First-principles data

When monoclinic Ba2PdSr3 (C2/m) is calculated with r²SCAN+SOC, the computed electronic band gap is 0.0 eV.
We ran HSE on tetragonal AsGaIn2P2 (I-4m2) (biaxial ε_∥ = -1.5%, (001) plane) and found that its computed electronic band gap is 1.3 eV.
When Si6GeC5 (P31m) (+4.5% shear strain between [1-100] and [0001]) is calculated with r²SCAN, the computed electronic band gap is 1.8 eV.
When Cu2TiF6 (P-31m) is calculated with MS2, the computed electronic band gap is 0.9 eV.